TaSbS4 (No. 10) by r²SCAN+rVV10 → second-order elastic constant C11 150 GPa, second-order elastic constant C12 23.5 GPa, second-order elastic constant C13 9.7 GPa, second-order elastic constant C22 119 GPa, second-order elastic constant C23 7.7 GPa, second-order elastic constant C33 32.4 GPa